{"formula": "Si impurity at a coherent Ir(111)–Ru(0001) interface", "case": "replacing one Ir atom 1.1 Å from the interface, one solute per 0.77 nm², 1:1 commensurate surface cells, twist angle 0°, in-plane strains of 0.5% and 0.5% in Ru", "xc": "DFT-r2SCAN", "remark": "not checked against measurements; an idealized interface, with no sites tried inside the Ru", "impurity segregation energy with respect to the substitutional position in bulk Ir (negative = attractive) [eV]": 0.21}
{"formula": "clean Si(001)-2×1, with its top three layers of Ge", "case": "reaction SiH4(g) → SiH3* + H* (dissociative adsorption) at the two atoms of one dimer (bare Ge and bare Ge), 2.36 nm² cell", "xc": "r²SCAN+rVV10", "Si-Ge bond length of the newly formed bond in the product [Å]": 2.37, "H-Ge bond length of the newly formed bond in the product [Å]": 1.54}
{"formula": "VN", "sg": "P-6m2", "case": "Si in solid solution, chemical-potential range limited by precipitation of the pure elements or by vacancies forming spontaneously, without other compounds as competing phases", "xc": "PBEsol on r²SCAN geometries", "remark": "not checked against measurements", "equilibrium activation energy for diffusion by the interstitial mechanism, relative to its most stable site (V-rich limit) [eV]": 7.02, "equilibrium activation energy for diffusion by the interstitial mechanism, relative to its most stable site (N-rich limit) [eV]": 9.78}
{"formula": "atomic I adsorbed on Si-terminated MnP-type RhSi(011) (axes b < a < c) precovered with 4.4 CH2CHCH2 per nm²", "case": "simulation cell of 1.58 nm² in the surface plane", "xc": "rev-vdW-DF2", "shortest I–Rh bond length between adsorbate and surface [Å]": 2.69}
{"formula": "reaction Ni(acac)2* → Ni(acac)* + acac* on Ni/Si-terminated NiSi(111) precovered with 2.6 N(CH3)2 per nm²", "case": "1.54 nm² cell, acac: acetylacetonate", "xc": "optB88-vdW//rev-vdW-DF2", "remark": "the same calculation in rev-vdW-DF2 missed its lab check on clean surfaces' barriers; the layer rearranges into a higher form than its reference, and a lower one may exist; an adsorbed state may be short-lived; a lower path may have been missed; DFT didn't follow the whole path", "activation energy from the adsorbed reactant [eV]": 0.00}
{"formula": "Cl(ads) on Mo3Si(110) (Si termination, O precoverage 8.9 nm⁻²)", "case": "simulation cell of 1.35 nm² in the surface plane", "xc": "rev-vdW-DF2", "remark": "the surface itself rearranges; the layer has a lower arrangement that the search missed", "net adsorbate charge (Bader partitioning of the electron density) [e]": -0.73, "ΔΦ (after minus before adsorption) [eV]": 0.13, "highest adsorbate normal-mode frequency (harmonic approximation) [1/cm]": 333}
{"formula": "TiCpCl adsorbed on Si/Ti-terminated Ti5Si3(0001)", "xc": "r²SCAN+rVV10//rev-vdW-DF2", "remark": "the same calculation in rev-vdW-DF2 missed its lab check; run without spin, with rev-vdW-DF2's change with spin added; the program warned about an electronic state", "formation energy referenced to solid Ti and gas-phase CH4, HCl and H2 [eV]": 1.46}
{"formula": "cyclo-C(CH2CH3)CH2CH2CH2CH_ads at the Co/Si-terminated CoSi2(110) surface", "xc": "detailed balance with unit sticking on r²SCAN+rVV10//rev-vdW-DF2", "remark": "the same calculation in rev-vdW-DF2 missed its lab check on binding energies", "base-10 logarithm of the desorption rate constant in s⁻¹ at 200 °C": 4.6, "base-10 logarithm of the desorption rate constant in s⁻¹ at 300 °C": 7.0, "base-10 logarithm of the desorption rate constant in s⁻¹ at 400 °C": 8.7}
{"formula": "CH2NCH2 adsorbed on Al/Cu-terminated η2-CuAl(001) (axes b < c < a)", "xc": "rev-vdW-DF2", "remark": "this method missed its lab check", "formation energy E_f with respect to gaseous CH4, NH3 and H2 [eV]": 1.47}
{"formula": "Rh", "sg": "Fm-3m", "case": "aluminum as a solute on the (111) face, Al dopant occupying a step-edge Rh lattice site, one dopant per 8.0 Å step length, non-reconstructed (332) vicinal slab, 12.3 Å terraces, close-packed B-step with a triangular microfacet", "xc": "DFT-PBEsol", "vertical position with respect to the bulk-terminated step edge (positive upward) [Å]": -0.12, "signed horizontal distance from the ideal, unrelaxed step edge (downhill positive) [Å]": -0.12, "nearest Al–Rh separation [Å]": 2.55}
{"formula": "BP (F-43m) with Si on 6.25% of the P sites (2.7×10²¹ cm⁻³)", "case": "periodic array of neutral dopants, at the undoped r2SCAN lattice, no spin-orbit coupling", "xc": "LAK on r²SCAN geometries", "remark": "not checked against measurements", "p/N_A": 1}
{"formula": "β-Ga2O3", "case": "Al at the Ga position paired with Be at the Ga position, charge +1, spin 1, on the Ga site with 4 O at a mean 1.84 Å and the Ga site with 6 O at a mean 2.00 Å, about C1 symmetry, nucleus: Ga with 6 O at 1.91 to 2.18 Å, 2.18 Å from the atom with the most spin", "xc": "DFT-HSE06", "remark": "the isotropic part lacks core polarization", "A_iso(⁶⁹Ga) [MHz]": -19.6, "Ga-69 dipolar hyperfine constant A_dip (A∥ = A_iso + 2A_dip) [MHz]": -0.09}